Computed values

1. CsRhSe2 (R3m, rhombohedral): r2SCAN volume 25.7 Å³/atom